Calculated properties

Q: What does r2SCAN+U give for CoNi3O4 [Cmmm]?
A: The formation enthalpy is -1.23 eV per atom.